gaseous PdCl2(cod), name: dichloro(1,5-cyclooctadiene)palladium / binary-encounter-Bethe (BEB) theory on Hartree-Fock orbitals with an ωB97M-V threshold (remark: not checked against measurements) / total electron impact ionisation cross-section at 70 eV: 29.0 Å² / total electron impact ionisation cross-section at 100 eV: 28.4 Å² / total electron impact ionisation cross-section at 200 eV: 22.8 Å² / total electron impact ionisation cross-section at 500 eV: 13.5 Å² / total electron impact ionisation cross-section at 1000 eV: 8.19 Å²
gas-phase abstraction Cu(P(CH3)3)(acac) + OH → Cu(P(CH2)(CH3)2)(acac) + H2O, acac: acetylacetonate / transition-state theory with Eckart tunneling on ωB97M-V//ωB97X-D3(BJ) (remark: not checked against measurements; in ωB97M-V at 300 °C it's limited by collisions, so only an upper bound; overstated, as the saddle lies below the reactants; the pair may be trapped as a complex) / log10 rate constant (cm3 molecule-1 s-1, 100 °C, high-P limit): -9.3 / log10 rate constant (cm3 molecule-1 s-1, 200 °C, high-P limit): -9.2 / log10 rate constant (cm3 molecule-1 s-1, 300 °C, high-P limit): -9.2 / log10 rate constant (cm3 molecule-1 s-1, 400 °C, high-P limit): -9.4
3C-silicon carbide [F$\bar{4}$3m, no. 216], iridium replacing silicon, total spin moment of 0 μB in the +1 charge state and 1 μB in the 0 charge state / r2SCAN / ΔQ in the one-dimensional configuration coordinate diagram (+1/0): 0.64 amu^½ Å / maximum atomic displacement between charge states +1 and 0: 0.05 angstrom
NbSi2 [P6222], V on Si's site, rich limits set by the pure elements or spontaneous vacancies, ignoring other compounds / PBEsol on r²SCAN geometries (remark: not checked against measurements) / solution energy of V under Nb-rich conditions, relative to bulk V: 0.78 eV / solution energy of V under Si-rich conditions, relative to bulk V: 1.77 eV
transition state of the gas-phase oxidative addition Ir(Me-amd)(CO)2 + SiH2Cl2 → Ir(Me-amd)(SiH2Cl)Cl(CO)2, singlet path; Me-amd: N,N'-dimethylacetamidinate / ωB97X-D3(BJ) / absolute value of the imaginary frequency: 121 cm^-1 / overall charge on the first reactant's atoms by Hirshfeld (stockholder) partitioning: 0.20 e
amorphous In-Zn oxide (In:Zn = 1:1), O atom (of a hydroxyl; neighbours Zn at 2.05 Å (which has 5 O), Zn at 2.05 Å (4 O); H at 0.974 Å; 0.97 Å from the defect) at interstitial H (charge -1; as a hydroxyl; nearest metals Zn at 2.5 Å, Zn at 2.7 Å, In at 2.8 Å, In at 2.8 Å and In at 3.0 Å) / r2SCAN (remark: such values missed their lab check; a learned potential made the glass; it may ionize in a larger cell; metals trap two of the electrons, and in HSE06 such forms are almost never as stable as charge +1) / ¹⁷O C_Q: -6.27 MHz / electric field gradient asymmetry parameter: 0.29
GaAs(110) surface without adsorbates, reaction PH3(g) → PH2* + H* (dissociative adsorption; PH2 goes to the Ga atom and H to the Bi atom) at two bonded surface atoms (bare Ga and bare Bi), surface cell area 1.35 nm² / RPBE//r²SCAN+rVV10 (remark: r2SCAN+rVV10 missed its lab check on barriers; a higher saddle may lie on the way) / activation barrier relative to the adsorbed state: 1.49 eV / E$_{TS}$ relative to separated reactants: 1.35 eV / activation energy of the reverse reaction: 0.67 eV
SiH$_3$Cl(ads) → SiH$_3$(ads) + Cl(ads) on acac-precovered (1.9 nm⁻²) Ni/Si-terminated NiSi(111), 1.54 nm² cell, acac: acetylacetonate / RPBE//rev-vdW-DF2 (remark: getting through the layer probably has a higher barrier; the reactant is unbound in this method, so this means little) / transition-state energy relative to the adsorbed reactant: 0.46 eV
SiO$_2$(101) (α-cristobalite, 4.9 single silanols/nm²), reaction O-SiHCl2* + H2O2 → O-SiCl2(OH)* + H2O (oxidant's insertion; following O-H* + SiHCl3 → O-SiHCl2* + HCl; the grafted Si is bonded to one O of the surface), 1.63 nm² surface cell / r²SCAN+rVV10 / final-state Si–O bond length (new bond): 1.62 angstrom / final-state H–O bond length (new bond): 0.98 angstrom
the reaction SiHCl3* → SiHCl2* + Cl* on Si-terminated tetragonal MoSi2(112) precovered with 1.8 C6H6 per nm², 1.65 nm² cell / r²SCAN+rVV10//rev-vdW-DF2 (remark: the same calculation in rev-vdW-DF2 missed its lab check on clean surfaces' barriers; a lower path may have been missed; the saddle is mainly another motion than the bond's breaking) / transition-state energy relative to the adsorbed reactant: 0.59 eV / E$_a$,app (from the gas-phase reactant): -0.01 eV
C on Ga's site with added H near the interface of Si3N4 on the polar faces of GaN, 5.7 Å into the GaN from interface 1, the Ga face, (0001), of GaN against Si3N4 / HISS (remark: one site in one model; not checked against measurements) / binding energy E$_b$ referenced to an isolated H atom, positive for a bound state, with the defect charge unchanged at 0: 3.58 eV / energy released on binding a free H atom with the Fermi level at the bottom of the GaN conduction band: 3.58 eV
unsupported (100) nanosheet of 8 cation layers taken from cubic rock-salt GaN (Fm-3m), 2×2 lateral supercell (A = 36 Å²), top and bottom surfaces each carrying 3 H$_2$O / one-shot HSE06 on r²SCAN+rVV10 orbitals and geometries (remark: not checked against measurements; it may have no barrier to the lower form; sensitive to the arrangement of H; only metastable; the k-mesh can miss a band edge) / ionisation energy (mean of both faces): 5.29 eV / mean electron affinity of the two faces: 3.11 eV / theoretical energy band gap (counting any surface states): 2.18 eV
interstitial O near the interface of amorphous HfO2 on amorphous InGaZn4O7, 0.1 Å into the amorphous HfO2 from interface 2, bonded to 1 O at charge +2, bonded to 2 Hf + 1 In at charge -2, Fermi level at the VBM of amorphous InGaZn4O7, against O2 molecules / HISS (remark: one site in one model; the defect moves or rebonds away from this site; its depth differs with its charge; not checked against measurements) / defect formation energy E$_f$ for q = -1: 3.87 eV
reaction Ni(CH2CHCH2)Cp(g) + 3/2 Si2H6(g) → NiSi2(s) + CpH(g) + SiH3CH2CHCH2(g) + 5/2 H2(g) / rev-vdW-DF2 (remark: this method missed its lab check, putting depositions too far uphill) / electronic energy change of the reaction, ΔE: -2.37 eV / Δ$_r$G at 200 °C, p$_i$ = 1 bar for every gas: -3.41 eV / Δ$_r$G at 300 °C, p$_i$ = 1 bar for every gas: -3.63 eV / Δ$_r$G at 400 °C, p$_i$ = 1 bar for every gas: -3.84 eV
amorphous gallium zinc oxide with an atomic Ga:Zn ratio of 1:1, O atom (bonded to 2 Ga and 1 Zn at 1.81 to 1.98 Å), pristine structure from quench run 3 / r2SCAN (remark: such values missed their lab check; a learned potential made the glass) / ¹⁷O C_Q: 5.14 MHz / electric field gradient asymmetry parameter: 0.57
aluminum nitride, vanadium replacing aluminum, charge 0, spin 1, about C3v symmetry, nucleus: Al with 4 N at 1.88 to 1.90 Å, 3.05 Å from the atom with the most spin, mean of 3 alike / DD-PBE0 on HSE06 geometries (remark: the isotropic part lacks core polarization) / ²⁷Al isotropic hyperfine coupling constant: 8.53 MHz / b(²⁷Al) = (A$_∥$ − A$_{iso}$)/2: 0.83 MHz